Crystal & Space group & Method & Remark & Energy of mixing from NbV4Si3 and MoV4Si3 in the I4/mcm structure [meV/atom] \\
\hline
NbMoV$_{8}$Si$_{6}$ & I-42m, #121 & revTPSS & doubtful: it includes the strain energy of another functional's geometry & -4.014 \\